First-principles data

## substrate-free HfO₂ film 8 cation layers thick, cut parallel to the (1̄01) plane of the monoclinic P21/c crystal, with 3 adsorbed NH₃ per face in a 35 Å² surface unit cell
one-shot HSE06 on r²SCAN+rVV10 orbitals and geometries results
remark: not checked against measurements
surface energy (mean of both faces, relative to the crystal and free NH3 at 0 K): 0.38 J/m²
energy relative to the bulk monoclinic (P21/c) phase and free NH3 at 0 K: 103.2 meV per cation
energy change from the bare film (per NH3 taken up, negative if favorable): -0.788 eV

## a free-standing (-111) film of 2 cation layers cut from monoclinic (P21/c) ZrO2, with 4 H2O taken up on each face per 44 Å² cell
r²SCAN+rVV10 results
remark: this method missed its lab check
surface energy (mean of both faces, relative to the crystal and free H2O at 0 K): -0.40 J/m²
energy change from the bare film (per H2O taken up, negative if favorable): -1.190 eV

## a free-standing (112) film of 6 cation layers cut from anatase (I41/amd) TiO2, with 1 × (3 O replaced by 2 N) on each face per 29 Å² cell
r²SCAN+rVV10 results
remark: not checked against measurements
surface energy (mean of both faces, relative to the crystal and free NH3 and H2O at 0 K): 3.97 J/m²
energy change from the bare film (per 3 O replaced by 2 N, taking up NH3 and giving off H2O, negative if favorable): 5.075 eV
magnitude of the difference between its faces' vacuum levels: 0.00 eV
change in ionisation energy from the bare film (from the bulk band edge, mean of both faces): -1.07 eV

## substrate-free Hf₀.₅Zr₀.₅O₂ film 6 cation layers thick, cut parallel to the (100) plane of the monoclinic P21/c crystal, alternating Hf and Zr planes, +1.5% biaxial strain, clean surfaces
r²SCAN+rVV10 results
remark: not checked against measurements
surface energy (mean of both faces, relative to the equally strained crystal): 2.00 J/m²
energy relative to the bulk monoclinic (P21/c) phase without strain: 607.7 meV per cation
energy of the equally strained crystal that it was cut from relative to the bulk monoclinic (P21/c) phase without strain: 19.0 meV per cation
magnitude of the difference between its faces' vacuum levels: 0.00 eV

## freestanding (011̄2)-oriented α-Al₂O₃ (corundum structure, R3̄c) film 8 cation layers thick, clean slab, indexed to a 4.8 × 4.8 × 13.0 Å bulk cell
one-shot HSE06 on r²SCAN+rVV10 orbitals and geometries results
remark: not checked against measurements
surface energy (mean of both faces): 1.80 J/m²
energy relative to the bulk α (corundum, R-3c) phase: 341.7 meV per cation

## free-standing (0001) film of 4 cation layers cut from layered hexagonal (P63/mmc) GaN, clean slab, indexed to a 3.3 × 3.3 × 4.7 Å bulk cell
HSE06 on r²SCAN+rVV10 geometries results
remark: not checked against measurements
surface energy (mean of both faces): 0.32 J/m²
energy relative to the bulk wurtzite (P63mc) phase: 587.3 meV per cation
energy of the crystal that it was cut from relative to the bulk wurtzite (P63mc) phase: 493.2 meV per cation
magnitude of the difference between its faces' vacuum levels: 0.03 eV

## Al (aluminium) (Fm3̄m), (501) facet, vicinal to (100), no surface reconstruction
DFT (PBEsol) results
remark: not checked against measurements
surface energy: 1.17 J/m²
measured: Al (Fm-3m): mean surface energy = 0.98 J/m² (solid-vapor surface)

## free-standing (0001) film of 10 cation layers cut from layered hexagonal (P63/mmc) ZnO, clean slab, indexed to a 3.4 × 3.4 × 4.4 Å bulk cell
LDA on r²SCAN+rVV10 geometries results
remark: not checked against measurements
surface energy (mean of both faces): 0.65 J/m²
energy relative to the bulk wurtzite (P63mc) phase: 205.4 meV per cation
energy of the crystal that it was cut from relative to the bulk wurtzite (P63mc) phase: 123.7 meV per cation
magnitude of the difference between its faces' vacuum levels: 0.00 eV

## IrSi (iridium monosilicide) (Pnma), (011) facet, outer planes as cut: Ir2/Ir2/Si2/Si2 at depths of 0.0/0.3/1.1/2.1 Å, axes: 5.6 × 3.3 × 6.3 Å
rev-vdW-DF2 results
remark: not checked against measurements
surface energy (at mid-range chemical potentials): 3.02 J/m²
surface energy (Si-poor limit): 2.71 J/m²
surface energy (Si-rich limit): 3.33 J/m²

## isolated slab of 5 cation layers cleaved from bulk rutile SnO₂ (P42/mnm) along the (100) plane, without adsorbed species
r²SCAN+rVV10 results
remark: not checked against measurements
surface energy (mean of both faces): 1.68 J/m²
energy relative to the bulk rutile (P42/mnm) phase: 637.8 meV per cation
magnitude of the difference between its faces' vacuum levels: 0.00 eV

## Mo (molybdenum) (Im3̄m), (6 5 1̄) face, vicinal to (110), no surface reconstruction
r²SCAN+rVV10 on rescaled PBEsol geometries results
remark: not checked against measurements
surface energy: 3.52 J/m²

## CuAl (C2/m), (110) facet, outer planes as cut: Al/Cu/Al/Al at depths of 0.0/0.4/0.8/1.3 Å, axes: 12.1 × 4.1 × 6.9 Å
RPBE//rev-vdW-DF2 results
remark: not checked against measurements; the surface reconstructs far from this termination
surface energy (at mid-range chemical potentials): 1.30 J/m²